Si3H8 on Si-precovered (15.6 nm⁻²), Si-terminated NiSi2(111), slab area 1.15 × 10⁻¹⁴ cm² per cell / rev-vdW-DF2 / silicon–hydrogen bond length in the adsorbate 1.50 Å / internal Si-Si bond length of the adsorbate 2.35 Å